DFT results

tetragonal La<sub>6</sub>MnN<sub>2</sub>Zn [I4/mmm, no. 139] (-1.2% biaxial strain in the (110) plane) was studied in PBEsol, where its ε<sub>zz</sub> (z normal to the (110) plane) equals 1.005 %.
rutile O<sub>2</sub>Sn [P4<sub>2</sub>/mnm, no. 136] (+3.6% biaxial strain in the (110) plane) was studied in r2SCAN, where its ε<sub>zz</sub> (z normal to the (110) plane) equals -1.309 %.
tetragonal CMgNiRh<sub>2</sub> [P4/mmm, no. 123] (-2.4% biaxial strain in the (110) plane) was studied in r2SCAN, where its ε<sub>zz</sub> (z normal to the (110) plane) equals 2.121 %.
Within r2SCAN, tetragonal Al<sub>2</sub>As<sub>3</sub>Ga [I-4m2, no. 119] (+2.4% biaxial strain in the (110) plane) is found to have an ε<sub>zz</sub> (z normal to the (110) plane) of -2.259 %.